{"compound": "NH2 adsorbed on (0001)-oriented Ru precovered with ethylbenzene at 1.3 × 10¹⁴ molecules/cm²", "system": "1.59 nm² cell, PhEt: ethylbenzene", "method": "RPBE//rev-vdW-DF2", "remark": "the same calculation in rev-vdW-DF2 missed its lab check on clean surfaces; the clean surface's cell may differ in width", "change in adsorption energy from the clean surface (positive if weaker) [eV]": 0.17}
{"compound": "N2H4 on Mo(110) in the presence of preadsorbed Cp (1.7 × 10¹⁴ cm⁻²)", "system": "1.75 nm² of surface per periodic cell", "method": "RPBE//rev-vdW-DF2", "remark": "the same calculation in rev-vdW-DF2 missed its lab check on clean surfaces; the clean surface's cell may differ in width", "change in adsorption energy from the clean surface (positive if weaker) [eV]": 0.43}